1. W 5-atom cluster supported on TiN(111) with a complete O layer occupying the next layer of N sites, lowest form found, unreacted with the surface: r2SCAN+rVV10 (remark: this method missed its lab check; rests on an intact structure that is metastable against reacting with the surface; an idealized termination) ΔE of fission into supported clusters of size 3 and 2 3.97 eV
2. a 5-atom Mo cluster on β-Si3N4(10-10) with 4.5 NH2 and 4.5 NH per nm², lowest form found, unreacted with the surface: DFT-PBEsol (remark: the same calculation in r2SCAN+rVV10 missed its lab check; rests on an intact structure that is metastable against reacting with the surface) ΔE of fission into supported clusters of size 3 and 2 4.38 eV